DFT results

rev-vdW-DF2 gives c-CH2CH2CH2CH2CH2CH2 on RuAl(110) with mixed Al/Ru termination a maximum C-C bond length within the adsorbate of 1.53 Å.
HISS gives an O vacancy with added F near the interface of amorphous ZrO2 on amorphous Al2O3 (1.9 Å into the amorphous Al2O3 from interface 1) (remark: one site in one model; shallow levels aren't counted) a Fermi-level-independent charge state in the band gap of amorphous ZrO2 of 1 e.
LC-ωPBE-D3(BJ)/SMD//B3LYP-D4 predicts that HF2⁻ attack on a SiH(GeH3)2-OH cluster representing SiGe with Si–O bond rupture in aqueous medium (3 additional explicit H₂O, etchant at 1 mol L⁻¹, associative reaction path) (remark: this method missed its lab check) has a ΔG(separated reactants → reactant complex) at 25 °C of 20.7 kJ/mol, a G(TS1) − G(separated reactants) for Si–F formation at 25 °C of 62.3 kJ/mol, a ΔG of the adduct intermediate with respect to the separate reactants at 25 °C of 38.5 kJ/mol, a ΔG(TS2, Si–O cleavage + 2 H transfers) vs. separated reactants at 25 °C of 48.4 kJ/mol and a relative Gibbs energy of the post-reaction complex (25 °C, separated reactants as zero) of 6.4 kJ/mol.
optB88-vdW//rev-vdW-DF2 gives the reaction SiH3CH3* → CH3* + SiH3* on Ni/Si-terminated NiSi(010) (axes b < a < c) (remark: the same calculation in rev-vdW-DF2 missed its lab check) an activation energy (Ea) relative to the adsorbed reactant state of 1.03 eV and an energy of the activated complex relative to the reactant in the gas phase of 0.24 eV.